Computed values

| formula | symmetry | case | functional | remark | result |
|---|---|---|---|---|---|
| Zr<sub>2</sub>PdPt<sub>3</sub>Si<sub>4</sub> | C222 | - | r²SCAN | - | theoretical band gap 0.00 eV |
| Mg<sub>2</sub>TiIr<sub>5</sub>B<sub>2</sub> | P4/mbm | N substituting for B, site fraction 1/8 | PET-OMAD-S (machine-learned potential) | - | substitution energy 3.50 eV |
| coesite (silica) | - | Li substituting for Si (site 1 of 2), site fraction 1/8 | HSE06 | doubtful: it includes the strain energy of another functional's geometry | substitution energy 10.46 eV |
| Cu<sub>3</sub>In | I4/mmm | (1 0 0) slab, t<sub>film</sub> = 7.6 Å | BEEF-vdW | doubtful: it includes the strain energy of another functional's geometry | surface energy 1.06 J/m2 |
| Mn<sub>3</sub>As | P2<sub>1</sub>/m | Ge substituting for As, site fraction 1/8 | r²SCAN | doubtful | lattice constant a 3.783 Å; lattice constant b 3.789 Å; lattice constant c 8.496 Å; mean distance from the doped site to its 9 nearest neighbours 2.614 Å; change in volume per atom 0.415 % |
| La<sub>2</sub>MnRh<sub>3</sub>Sb<sub>4</sub> | C222 | Pd substituting for Rh (5-fold site), site fraction 1/9 | r²SCAN | - | substitution energy 0.14 eV |
| Ge8Sn4SeSTe10 | Cm | - | HSE06 | doubtful: the cells may differ in a second way, such as a distortion that only some of them made, so their differences needn't come from the stated change | theoretical band gap 0.49 eV |
| PtCu<sub>4</sub>Ni<sub>2</sub> | P-1 | - | r2SCAN+rVV10 | - | density of states within about 0.4 eV of the Fermi level 0.832 states/eV per atom |
| BaPdGe2 | R-3m | - | OFR2 | - | theoretical band gap 0.00 eV |
| NiAs-type AuSn | - | Pb substituting for Au, site fraction 1/16 | r²SCAN | - | density of states within about 0.4 eV of the Fermi level 0.359 states/eV per atom |
| La<sub>2</sub>Pd<sub>3</sub>AgGe<sub>4</sub> | C222 | Ga substituting for Ge (site 1 of 3), site fraction 1/12 | HSE12s | - | density of states within about 0.4 eV of the Fermi level 0.387 states/eV per atom |
| In<sub>8</sub>Sn<sub>3</sub> | C2/m | (1 0 0) slab, t<sub>film</sub> = 10.2 Å | GAM | - | work function 3.74 eV |